First-principles data

Formula; Symmetry; Case; Method; Remark; Result
amorphous La2O3; -; reaction La-O + HF → La-F + H-O of one molecule with one La-O bond, mean over 3 typical bonds; PBE0-D3(BJ) on r²SCAN+rVV10 geometries; "the same calculation in r2SCAN+rVV10 missed its lab check on reaction energies; a learned potential made the glass; the search is unsure in glasses with a metal; at some sites the attacked bond doesn't fully break"; reaction energy relative to the gas-phase molecule and the pristine glass (negative = exothermic) -1.40 eV
tetragonal Al3V; I4/mmm, tetragonal; hop of a host V atom into an adjacent V vacancy, D0_22 (tI8) polymorph, migration path of 3.75 Å, initial-to-final site vector (-1, 0, 0) in crystal coordinates; r²SCAN; "not checked against measurements; not relaxed in its magnetic state"; migration barrier 6.71 eV
amorphous InGaZnO4 of low density (5.24 g/cm³); -; O atom (bonded to 1 In, 1 Ga and 1 Zn at 1.96 to 2.03 Å), defect-free, quenched sample 2; r²SCAN with semicore states; "such values missed their lab check; a learned potential made the glass"; nuclear quadrupole coupling constant C_Q of ¹⁷O -3.74 MHz
the gas-phase dissociation AlEt2Cl⁻ → AlEtCl⁻ + C2H5; -; -; ωB97M-V//ωB97X-D3(BJ); not checked against measurements; ΔE of dissociation at 0 K 2.02 eV
pristine (100) surface of TiN; -; "MoOF4 adsorbed on a full inhibitor layer of acetylacetone (enol) (bound by Hacac → C5H7O2* + ½ H2; 3.4 per nm²), less one molecule per cell,, surface cell area 1.78 nm², p = 10 Pa"; transition-state theory on r²SCAN+rVV10; "not checked against measurements; its electronic state is in doubt; with estimated vibrations"; log10 of the equilibrium fractional coverage by the intact molecule at 400 °C, ignoring reactions 0.0
HF on 1 ML CH3-capped Si(111) (one CH3 atop each top Si); -; adsorbed without dissociation, 0.87/nm²; HSE06-D3//r²SCAN+rVV10; not checked against measurements; binding energy to the surface (negative if bound) -0.13 eV
D019 Al3Y; -; -; RPBE + Boltzmann transport; the same calculation in r2SCAN missed its lab check; "ρa(295 K), phonon-limited 25.8 micro-ohm cm; electron-phonon resistivity at 295 K along [001] 10.9 micro-ohm cm; direction-averaged phonon-limited resistivity at 295 K 17.7 micro-ohm cm"
Si-terminated MoSi2(10-11) slab (hexagonal bulk structure) with MoI adsorbed; -; -; rev-vdW-DF2; this method missed its lab check; formation energy relative to Mo(s), HI(g) and H2(g) -1.13 eV
amorphous In-Zn-O with In:Zn = 1:3; -; "Zn atom (neighbours O at 2.00, 2.04, 2.09, 2.11 and 2.37 Å; H at 1.74 Å; nearest metal Zn at 2.78 Å; 1.74 Å from the defect) at interstitial H (charge 0; as H on metal; nearest metals Zn at 1.7 Å, Zn at 1.8 Å, Zn at 2.8 Å, Zn at 2.9 Å and In at 2.9 Å)"; r²SCAN; "a learned potential made the glass; the structure isn't a minimum in HSE06; the isotropic part lacks core polarization; this form is never the stable one in HSE06"; "isotropic ⁶⁷Zn hyperfine coupling constant -43.3 MHz; smallest-magnitude principal value of the ⁶⁷Zn hyperfine tensor -27.6 MHz; intermediate-magnitude principal value of the ⁶⁷Zn hyperfine tensor -43.2 MHz; ⁶⁷Zn hyperfine principal value (largest in magnitude) -59.0 MHz"
isolated neutral As–Rb atom pair; -; pair energy minus the sum of the isolated-atom energies, lowest state found; scalar-relativistic Hartree-Fock; not checked against measurements; "interaction energy at a separation of 0.3 Å 7886.0 eV; interaction energy at a separation of 0.35 Å 5314.9 eV; interaction energy at a separation of 0.4 Å 3715.1 eV; interaction energy at a separation of 0.45 Å 2646.6 eV; interaction energy at a separation of 0.5 Å 1950.0 eV; interaction energy at a separation of 0.6 Å 1099.2 eV"
B-Nb2O5; -; Cl_O, 8f site, 2-fold Nb coordination, ⟨d⟩ = 1.94 Å; HSE06; this method missed its lab check on levels; "zero-phonon line for hole capture in charge state 0 3.61 eV; structural relaxation energy after a defect of charge 0 captures a hole 0.78 eV; average vibrational quantum for hole capture by a center of charge 0 84 meV; lower bound to the Huang-Rhys S factor for hole capture at a centre in charge state 0 9.3; classical barrier ΔEb for non-radiative hole capture in the 0 charge state 2.56 eV; luminescence peak if a centre of charge 0 captures a hole radiatively 2.83 eV"
epitaxial Re strained to the in-plane lattice of Al(111); -; 3 ML; r²SCAN+rVV10; -; "work function, φ 4.88 eV; shortest distance between the first layer and substrate Al atoms 2.68 Å; absolute Hirshfeld spin moment per atom of the top layer 0.00 μ_B; top-layer εd relative to EF -0.51 eV"
zircon-type HfSiO4; -; B_Si, ground-state configuration in each charge state; HSEsol; "the supercell may bias an open shell's anisotropy; not checked against measurements"; "P_min (q = 0), lowest principal value of the elastic dipole tensor Pij (P > 0 for expansion) -14.6 eV; intermediate principal elastic dipole component, charge 0 (sign convention: positive = expansive) -10.0 eV; largest principal value of the elastic dipole tensor in charge state 0 (positive for lattice expansion) -4.2 eV"
t-phase Hf0.75Zr0.25O2 (P42/nmc) with 3.12% Sr (cation-site basis) and 1.56% compensating O vacancies (O-site basis); -; zero stress, one Hf23Zr8SrO63 special quasirandom structure (SQS); r²SCAN; "not checked against measurements; the tetragonal cell is distorted, and is tetragonal only on average"; "shortest pseudocubic lattice parameter 5.110 Å; bpc (apc ≤ bpc ≤ cpc) 5.116 Å; long-axis lattice parameter of the pseudocubic cell 5.147 Å"
dissociative electron attachment to gas-phase Zn(GeH3)Cl producing ZnCl⁻ and GeH3; -; -; CCSD(T)//ωB97X-D3(BJ); not checked against measurements; thermochemical threshold at 0 K 0.90 eV
NiSi; Pnma; Pt migration by the interstitial mechanism, axes b < a < c; r²SCAN; not checked against measurements; "diffusion barrier along [010] 2.93 eV; in-plane migration barrier, (100) plane 3.05 eV; Em (3D) 3.11 eV; transition-state solution energy of Pt, highest saddle, vs. elemental bulk Pt 3.35 eV; true interstitial energy above the ground-state configuration on a host lattice site 1.94 eV; Em for the direct interstitial mechanism, solute never residing on a host site 1.00 eV"
amorphous Si3N4 with surface densities of 4.3 NH2 and 4.3 NH per nm²; -; "reaction N-H* + HfCl4 → N-HfCl3* + HCl at a full inhibitor layer of butanal (bound by butanal → C4H8O*; 0.9 per nm²), 1.16 nm² periodic slab model"; ωB97M-V//r²SCAN+rVV10; "not checked against measurements; from a constrained structure, not a true saddle; its edge-sharing tetrahedra may be unusually reactive; one patch of a glass that a learned potential made; the slab has a lower form"; "energy of the transition state with respect to the separated reactants -1.25 eV; Ea from the adsorbed state 0.80 eV; change in transition-state energy due to the inhibitor (inhibited − uninhibited, most favorable site on each) 0.07 eV"
gas-phase dissociative ionization e⁻ + Nb(NtBu)Br3 → Nb(NtBu)Br2⁺ + Br + 2 e⁻; -; -; PBE0-D3(BJ)//ωB97X-D3(BJ); not checked against measurements; thermochemical threshold at 0 K 11.37 eV
CH3C* dissociation to CH2C* + H* over Si-terminated TiSi(210) (lattice constants b < c < a); -; -; harmonic transition-state theory on rev-vdW-DF2; this method missed its lab check on barriers; "log10 k_fwd (s⁻¹) at 200 °C 7.7; log10 k_fwd (s⁻¹) at 300 °C 8.7; log10 k_fwd (s⁻¹) at 400 °C 9.4; log10 kb (s⁻¹ per site, unit coverages) at 300 °C 10.4"
H-covered Si(001)-2×1; -; reaction H* + H* → H2(g) (recombinative desorption) at facing atoms of two dimer rows (Ge-H and Ge-H), 2.36 nm² simulation cell; HSE06-D3(BJ)//r²SCAN+rVV10 with a ωB97M-V cluster correction; "r2SCAN+rVV10 missed its lab check on barriers; the path was followed in a higher electronic state"; activation energy Ea 2.68 eV
L12 NbZn3; -; -; r²SCAN; not checked against measurements; "G/A (ballistic) across (001) 0.491 ×10¹⁵ S/m²; G/A (ballistic) across (110) 0.505 ×10¹⁵ S/m²; G/A (ballistic) across (111) 0.479 ×10¹⁵ S/m²; orientation-averaged ballistic conductance per unit area 0.500 ×10¹⁵ S/m²"
gaseous (cyclopentadienyl)tris(dimethylamido)zirconium (ZrCp(NMe2)3); -; "C atom (bonded to 3 H and N; one of 6 alike), isolated gas-phase molecule"; r²SCAN ΔSCF on r²SCAN+rVV10 geometries; its lab check passed, but lacked some of these elements; "C 1s binding energy (referenced to the vacuum level, calibrated to one measured line) 290.79 eV; C 1s core-level shift with respect to C bound to 4 H atoms in gaseous CH4 -0.05 eV; initial-state contribution to the C 1s core-level shift relative to C bonded to 4 H in gas-phase CH4 0.91 eV; final-state contribution to the C 1s core-level shift relative to C bonded to 4 H in gas-phase CH4 -0.96 eV"
the gas-phase dissociative electron attachment e⁻ + HfCl2(NEt2) → HfCl(NEt2)⁻ + Cl; -; -; B2GP-PLYP-D3(BJ)//ωB97X-D3(BJ); not checked against measurements; thermochemical threshold at 0 K 4.68 eV
amorphous HfO2 with 6.7 × 10¹⁴ OH cm⁻² originally, after conversion of 1.7 × 10¹⁴ cm⁻² of them to Br; -; in-plane supercell area: 1.20 nm2; HSE06//r²SCAN+rVV10; "a rebuilt layer, which a real surface needn't reach; one patch of a glass that a learned potential made"; vacuum-level shift ΔE_vac from the unmodified surface, with the slab-interior potential as reference 0.99 eV
amorphous indium gallium zinc oxide with an atomic ratio of In:Ga:Zn = 5:1:3; -; "O atom (bonded to 3 In and 1 Zn; 3.37 Å from the defect) at interstitial H (charge -1; as a hydroxyl; nearest metals Zn at 2.7 Å, In at 2.8 Å, In at 2.8 Å, In at 2.8 Å and Zn at 2.9 Å)"; r²SCAN; "not checked against measurements; a learned potential made the glass; it may ionize in a larger cell; metals trap two of the electrons, and in HSE06 such forms are almost never as stable as charge +1; includes a lasting rearrangement of the glass; without the cell's charged background, about 0.2 eV higher per unit of positive charge; with the core hole its sign may differ"; "O 1s binding energy shift in the initial-state approximation, relative to the O mean in the pristine film -0.66 eV; defect-induced initial-state shift in the O 1s binding energy of the same atom -0.47 eV"
self-trapped hole center in the peroxide configuration (q = +2) in amorphous In-Ga-Zn oxide (1:1:2 cation ratio); -; residing within a few Å of oxygen at the upper edge of the valence band, initially bound to gallium at 1.82 Å and to zinc at 1.90, 2.03 and 2.22 Å; HSE06 (relaxed in HSE06); "a learned potential made the glass; not checked against measurements, and a related check on crystals missed; one site in one model; includes a lasting rearrangement of the glass"; effective two-electron correlation energy (U_eff) -0.17 eV
AlN in the layered hexagonal phase, with the layers constrained to be flat; -; in-plane lattice fixed to that of wurtzite (0001) at 0% biaxial strain; r²SCAN+rVV10; -; "effective number of nearest neighbors of Al 3.5; average bond length lav of Al 1.821 Å; effective number of nearest neighbors of N 3.5; average bond length lav of N 1.821 Å"
Al(CH3)3(ads) + Ti(CH3)Cl3(ads) → Al(CH3)3Cl(ads) + Ti(CH3)Cl2(ads) on Al-terminated γ-TiAl(110); -; -; rev-vdW-DF2; this method puts whole depositions too far uphill; reaction energy for separately adsorbed reactants and products 0.70 eV
MnP-type PdSi; Pnma; -; rev-vdW-DF2; -; "maximum phonon frequency without non-analytical term correction (NAC) 360 cm-1; zero-point vibrational energy 0.038 eV/atom; molar vibrational entropy at 298 K (per mole of formula units) 59.0 J/(mol K)"
Al(CH3CH(CH2)CH3)Cl on the Al-terminated Al3Ta(110) surface; -; -; RPBE//rev-vdW-DF2; the same calculation in rev-vdW-DF2 missed its lab check; formation energy referenced to solid Al and gas-phase CH4, HCl and H2 1.71 eV
wurtzite BeO containing 41.7 at.% magnesium relative to total cations; -; zero stress, one Be28Mg20O48 special quasirandom structure (SQS); LDA; not checked against measurements; stiffened longitudinal acoustic velocity along c 9.48 km s⁻¹
reaction cyclo[C(CHC)CHCHCHCH]* → CHCHCHC(CH)CHC* on Rh(111) precovered with 4.0 CO per nm²; -; periodic surface cell of 1.01 square nanometres; rev-vdW-DF2; not checked against measurements; reaction energy for separately adsorbed reactants and products 0.66 eV